Q: What does PW91 give for Co2CuIn (P3m1, No. 156)?
A: The computed band gap is 0.00 eV.

Task: estimate the AM05 result for AgAuS (Pnma).
Answer: computed band gap 0.87 eV

Task: estimate the WC result for MnSnBi (Fmmm, No. 69) (-2.25% (010) biaxial strain).
Answer: computed band gap 0.00 eV

Task: estimate the DFT (PBEsol) result for ordered W0.5Mo0.5O3 (P4mm, No. 99) (+2% (001) biaxial strain) (remark: doubtful: the gap is so narrow that the bands may be crossed or inverted).
Answer: computed band gap 0.10 eV

Q: What does HSE06@PBE give for SiO2 (Fd-3m)?
A: The computed band gap is 7.17 eV.
When SiO2 (amorphous, fused silica) is measured, the band gap is 8.7 eV.

Q: What does hybrid DFT (HSE06) give for MgGeFe4O8 (F-43m) (spins ferromagnetic)?
A: The computed band gap is 0.00 eV.

Q: What does revPBE give for 2H-CuAlO2 (P63/mmc, No. 194)?
A: The computed band gap is 2.00 eV.

Task: estimate the PBE+D3(BJ) result for Ge3Si2C (Imm2, No. 44).
Answer: computed band gap 0.00 eV

Task: estimate the rev-vdW-DF2 result for SnSi3C2Ge2 (Pmm2, No. 25) (+2% (001) biaxial strain).
Answer: computed band gap 0.00 eV

Task: estimate the hybrid DFT (HSE06) result for AlBNAs (P-6m2, No. 187) (under 1.5 GPa).
Answer: computed band gap 0.00 eV

Task: estimate the HSE06@PBE result for ordered Ge0.5Si0.5O2 (P2, No. 3) (uniaxial strain ε = -1% along [001]).
Answer: computed band gap 6.38 eV

Q: What does LAK give for ZrTa5C6 (C2/m, No. 12)?
A: The computed band gap is 0.00 eV.